Simulation summary

With r²SCAN, we obtain for tetragonal Pt3Ag5 in P4/mmm a heat of formation of 0.0 eV atom⁻¹.
Calculations on Sc5GeSe5 in C2/m with PET-OMAD-S (machine-learned potential) yield a heat of formation of -1.6 eV atom⁻¹.
With MS-B86bl, we obtain for AgRh3Ni5 in Fmm2 (remark: doubtful: it includes the strain energy of another functional's geometry) a heat of formation of 0.1 eV atom⁻¹.
With PET-OMAD-S (machine-learned potential), we obtain for monoclinic InAu5Sb2 in P2_1/m a heat of formation of 0.0 eV atom⁻¹.
With r²SCAN, we obtain for half-Heusler HoPdBi a heat of formation of -1.0 eV atom⁻¹.
With PBEsol, we obtain for monoclinic Cu4In3Sn3BiSb in Pm a heat of formation of 0.0 eV atom⁻¹.
Calculations on monoclinic MgGeO3 in P2_1/m with PBEsol+D3(BJ) (remark: doubtful: it includes the strain energy of another functional's geometry) yield a heat of formation of -2.2 eV atom⁻¹. Experiment gives MgGeO3 (phase not stated) a formation enthalpy of -1208.3 kJ/mol, or -2.5046 eV/atom (298 K).
Calculations on tetragonal LaRhGa4SiGe in P4mm with LDA yield a heat of formation of -0.5 eV atom⁻¹.
With r²SCAN, we obtain for orthorhombic La4PSbAs2 in Cmmm a heat of formation of -1.8 eV atom⁻¹.
With LDA, we obtain for trigonal CaBiSbO6 in P312 a heat of formation of -1.8 eV atom⁻¹.
Calculations on Ca5MgS6 in C2/m with SevenNet-l3i5 (machine-learned potential) yield a heat of formation of -2.0 eV atom⁻¹.
With r2SCAN+rVV10, we obtain for monoclinic CoPt4Cu7 in P2/m (remark: doubtful: it includes the strain energy of another functional's geometry) a heat of formation of -0.1 eV atom⁻¹.
With BEEF-vdW, we obtain for rhombohedral Ca2AlGa3B4O14 in R3 (remark: doubtful: it includes the strain energy of another functional's geometry) a heat of formation of -2.5 eV atom⁻¹.
With HSE06, we obtain for monoclinic Rb2KNaPb4Sb4 in Cm a heat of formation of -0.3 eV atom⁻¹.
Calculations on orthorhombic Cu2HgSiSe2Te2 in Aem2 with MACE-MPA-0+D3(BJ) (machine-learned potential) yield a heat of formation of -0.1 eV atom⁻¹.
With PBEsol, we obtain for Sc6InGaN8 in C2 a heat of formation of -1.5 eV atom⁻¹.
Calculations on hexagonal ScPdGa in P-62m with PET-OMat-S (machine-learned potential) yield a heat of formation of -0.9 eV atom⁻¹.
Calculations on monoclinic K2Fe2AlGaH12 in C2 with PBEsol yield a heat of formation of -0.2 eV atom⁻¹.
With r²SCAN, we obtain for MgCd2ZnS4 in P-42m a heat of formation of -1.0 eV atom⁻¹.
Calculations on orthorhombic CaCu2SiSe4 in I222 with PET-OMat-S+D3(BJ) (machine-learned potential) yield a heat of formation of -0.7 eV atom⁻¹.
With PBEsol, we obtain for Pd2AgZn in P4/mmm a heat of formation of -0.4 eV atom⁻¹.
Calculations on tetragonal Fe3B2 in P4/mbm with r²SCAN (remark: doubtful) yield a heat of formation of -0.3 eV atom⁻¹.
Calculations on Zr4NbPd3 in P4/mmm with LDA (remark: doubtful: it includes the strain energy of another functional's geometry) yield a heat of formation of -0.4 eV atom⁻¹.
With r2SCAN+SOC, we obtain for tetragonal Ti5RhSb2 in I4/mcm (remark: doubtful: it includes the strain energy of another functional's geometry) a heat of formation of -0.6 eV atom⁻¹.
Calculations on tetragonal MgScIr4Ga2 in P4/mmm with r²SCAN yield a heat of formation of -0.7 eV atom⁻¹.
With r2SCAN+rVV10, we obtain for monoclinic La6GeTe5 in C2/m (remark: doubtful: it includes the strain energy of another functional's geometry) a heat of formation of -1.8 eV atom⁻¹.
Calculations on tetragonal ZrTiZnGa in I-4m2 with r²SCAN yield a heat of formation of -0.4 eV atom⁻¹.
Calculations on ZrW2MoN2 in P4mm with optB86b-vdW (remark: doubtful: it includes the strain energy of another functional's geometry) yield a heat of formation of -0.3 eV atom⁻¹.
Calculations on orthorhombic Pt3ZnPb2 in Cmcm with HSE06 yield a heat of formation of -0.4 eV atom⁻¹.
Calculations on rhombohedral CoPt4 in R-3m with PBEsol yield a heat of formation of 0.0 eV atom⁻¹.
Calculations on Zr2Rh12AlGa in I4/mmm with PBEsol yield a heat of formation of -0.5 eV atom⁻¹.
With MS1, we obtain for monoclinic In7AlPSb7 in Pm (remark: doubtful: it includes the strain energy of another functional's geometry) a heat of formation of 0.0 eV atom⁻¹.